Compound & Method & Remark & Broken-symmetry singlet–triplet energy difference, E(BS singlet) − E(triplet) [kJ/mol] \\
\hline
gaseous [Mo(OH)5]2 & ωB97M(2)//PBE0-D3(BJ) & a ground state's spin is unsure & 0.1 \\
gaseous CoBr & ωB97M-V//PBE0-D3(BJ) & - & 76.9 \\
gaseous NiHBr & ωB97M-V//PBE0-D3(BJ) & the program warned about an electronic state & 48.7 \\
gaseous OsO2 & ωB97M(2)//PBE0-D3(BJ) & - & 24.5 \\
gaseous [MoI5]2 & PBE0-D3(BJ) & a ground state's spin is unsure & -0.6 \\
gaseous IrBr & ωB97M(2)//PBE0-D3(BJ) & spin-orbit coupling is treated only roughly & 32.4 \\
gaseous [V(NCO)4]2 & ωB97M(2)//PBE0-D3(BJ) & a ground state's spin is unsure & 0.3 \\
gaseous PtF2 & ωB97M(2)//PBE0-D3(BJ) & spin-orbit coupling is treated only roughly & 34.9 \\
gaseous Bi(OH) & ωB97M-V//PBE0-D3(BJ) & - & 21.7 \\
gaseous PtBr4 & PBE0-D3(BJ) & a ground state's spin is unsure & 6.9 \\
gaseous [WI5]2 & r²SCAN-D4//PBE0-D3(BJ) & a ground state's spin is unsure & 1.0 \\
gaseous ZrBr2 & PBE0-D3(BJ) & a ground state's spin is unsure & 16.4 \\
gaseous WHF3 & PBE0-D3(BJ) & - & 37.5 \\
gaseous NiHF & PBE0-D3(BJ) & - & 56.8 \\
gaseous NiI2 & r²SCAN-D4//PBE0-D3(BJ) & - & 50.0 \\